DFT results

Task: estimate the DFT (r2SCAN) result for rock-salt zirconium nitride(100) (Fm-3m).
Answer: adsorption energy of whole H2 in r2SCAN -0.14 eV

Task: estimate the DFT (r2SCAN) result for orthorhombic ordered W0.5Mo0.5 (Cmmm).
Answer: net moment 0.00 μB per atom

Task: estimate the derived from a search for surface states (r2SCAN) result for Be2GeSiP4 (I-4).
Answer: share of the crystal's semilocal gap that the face keeps 70 %

Q: What does DFT (r2SCAN) give for the (0001) surface of Sr3V2O8 (R-3m)?
A: The surface energy is 0.81 J/m².

Q: What does DFT (r2SCAN) give for monoclinic Ta8ON11 (Pm) (no spin)?
A: The density is 13.46 g/cm³, the cohesive energy is 7.34 eV/atom and the states at Fermi level is 0.234 per eV per atom.

Q: What does DFT-PBEsol give for tetragonal V5S4 (I4/m)?
A: The shear modulus is 90 GPa and the Young's modulus is 226 GPa.

Q: What does r2SCAN+rVV10 give for Pd5Cu3 (Cmmm)?
A: The net moment is 0.00 μB per atom.

Q: What does DFT-PBEsol give for CeRu4Sb12 (Im-3)?
A: The net moment is 0.00 μB per atom.

Q: What does PET-MAD give for the (131) surface of FeCo5 (Cmmm)?
A: The adsorption energy of whole H2O by a learned potential, which relaxed the structures is -0.77 eV.

Task: estimate the r2SCAN+rVV10 result for orthorhombic Co3Al2B2(111) (Cmmm).
Answer: surface energy 2.05 J/m²

Task: estimate the DFT (r2SCAN) result for orthorhombic ErMnGe(101) (Pnma) (remark: on (101), N next to Er, H to Er and Mn).
Answer: barrier to splitting adsorbed NH3 in r2SCAN 0.69 eV, energy of NH3's fragments side by side in r2SCAN -2.35 eV and transition-state energy for splitting NH3 in r2SCAN -0.451 eV

Q: What does DFT (r2SCAN) give for monoclinic NiSbS3 (C2/m)?
A: The net moment is 0.00 μB per atom.

Q: What does r2SCAN+U give for monoclinic Sr7Cu8PdO16 (C2/m)?
A: The bulk modulus is 124 GPa.

Task: estimate the DFT (r2SCAN) result for monoclinic Pd8Au2Hg(010) (C2/m).
Answer: work function 5.10 eV

Task: estimate the DFT (r2SCAN) result for the (110) surface of InAl3P4 (P-43m).
Answer: surface energy 0.95 J/m²

Task: estimate the hybrid DFT (HSE06) result for CdZn2S3 (Cc).
Answer: computed band gap 2.83 eV

Task: estimate the r2SCAN+U ΔSCF, scaled to measurement result for YAlGeO5 (Pbam).
Answer: estimated energy of Ce³⁺'s lowest 4f-5d absorption 3.27 eV

Task: estimate the DD-r2SCANH with spin-orbit coupling result for orthorhombic CsCuZrS3 (Cmcm).
Answer: excess of the least direct gap over the band gap by DD-r2SCANH 0.00 eV

Task: estimate the the study of adsorption in HSE06 (starting from r2SCAN's structures) result for the (023) surface of Nb2O5 (Cmcm).
Answer: adsorption energy of CO by HSE06 -0.43 eV

Task: estimate the DD-r2SCANH with spin-orbit coupling result for half-Heusler ScRhTe.
Answer: excess of the least direct gap over the band gap by DD-r2SCANH 0.00 eV

Q: What does DFT (r2SCAN) give for Ba4Zn3Al (Pmm2)?
A: The density is 4.54 g/cm³, the energy above competing phases is 11 meV/atom, the cohesive energy is 2.22 eV/atom and the states at Fermi level is 0.67 per eV per atom.

Q: What does r2SCAN+rVV10 give for orthorhombic Sr2BeO3(021) (Cmce) (remark: perhaps lowered by a distortion)?
A: The surface energy is 1.04 J/m².

Task: estimate the r2SCAN, with faces that a learned potential relaxed and DFT didn't result for Ca4CoO6 (R-3c).
Answer: formation energy of a 5 nm particle, from slabs that a learned potential relaxed and DFT didn't -2.551 eV per atom

Task: estimate the hybrid DFT (HSE06) result for tetragonal Ca11(CN2)2N6 (P4_2/mnm).
Answer: computed band gap 1.63 eV

Q: What does DFT (r2SCAN) give for orthorhombic CaNiAs2 (Cmcm)?
A: The shear modulus is 31 GPa and the Young's modulus is 83 GPa.

Q: What does r2SCAN+rVV10 give for a neutral vacant O site (Va_O) in cubic Tl4Nb4O13 (F-43m)?
A: The change of the net moment by a vacancy is -3.24 μB.

Q: What does hybrid DFT (HSE06) give for Cu2ZnIn2S5 (Cm)?
A: The energy of formation is -0.69 eV per atom.

Q: What does DFT (r2SCAN) give for tetragonal MgPt2Al(001) (P4/mmm)?
A: The work function is 2.79 eV.

Q: What does DFT (r2SCAN) give for rhombohedral Mg3In(10-11) (R-3m)?
A: The work function is 3.85 eV.

Q: What does hybrid DFT (HSE06) give for Sr3Ta5O15 (P4/mbm)?
A: The net moment is 0.00 μB per atom.

Task: estimate the HSE06, as a correction to r2SCAN+rVV10 result for monoclinic CuAlTeS(010) (Cc).
Answer: ionisation energy by HSE06 5.90 eV and electron affinity by HSE06 at the most stable face 3.42 eV

Task: estimate the DFT (r2SCAN) result for rhombohedral Sc2Zr3N4 (R-3m) (no spin).
Answer: energy of formation -1.82 eV per atom